DFT results

1. (La<sub>2</sub>O<sub>3</sub>)<sub>0.357</sub>(HfO<sub>2</sub>)<sub>0.571</sub>(Bi<sub>2</sub>O<sub>3</sub>)<sub>0.071</sub> glass: r2SCAN with HSE06's shift (remark: a learned potential made the glass) calculated optical band gap E<sub>g</sub> from the Tauc plot 4.28 eV, refractive index n at λ = 633 nm 2.115
2. Al<sub>0.5</sub>Si<sub>0.28</sub>Y<sub>0.12</sub>B<sub>0.1</sub>ON<sub>0.43</sub> glass: r2SCAN with HSE06's shift (remark: a learned potential made the glass) calculated optical band gap E<sub>g</sub> from the Tauc plot 4.86 eV, refractive index n at λ = 633 nm 1.780
3. amorphous Si58B24Ge18 oxide: r2SCAN with HSE06's shift (remark: a learned potential made the glass) calculated optical band gap E<sub>g</sub> from the Tauc plot 5.92 eV, refractive index n at λ = 633 nm 1.504
4. SiO<sub>1.5</sub>N<sub>0.33</sub> glass: r2SCAN with HSE06's shift (remark: a learned potential made the glass) calculated optical band gap E<sub>g</sub> from the Tauc plot 6.03 eV, refractive index n at λ = 633 nm 1.572
5. (ZrO<sub>2</sub>)<sub>0.596</sub>(Bi<sub>2</sub>O<sub>3</sub>)<sub>0.17</sub>(TiO<sub>2</sub>)<sub>0.234</sub> glass: r2SCAN with HSE06's shift (remark: a learned potential made the glass) calculated optical band gap E<sub>g</sub> from the Tauc plot 3.87 eV, refractive index n at λ = 633 nm 2.297
6. amorphous Zr54Ti46 oxide: r2SCAN with HSE06's shift (remark: a learned potential made the glass) calculated optical band gap E<sub>g</sub> from the Tauc plot 4.18 eV, refractive index n at λ = 633 nm 2.303
7. Ge<sub>27</sub>Te<sub>51</sub>Se<sub>22</sub> glass (at.%): r2SCAN with HSE06's shift (remark: a learned potential made the glass; this method failed a lab check: Tauc gap, between like materials) calculated optical band gap E<sub>g</sub> from the Tauc plot 0.854 eV
8. Si<sub>0.8</sub>Mg<sub>0.2</sub>O<sub>1.38</sub>N<sub>0.28</sub> glass: r2SCAN with HSE06's shift (remark: a learned potential made the glass) calculated optical band gap E<sub>g</sub> from the Tauc plot 5.51 eV, refractive index n at λ = 633 nm 1.599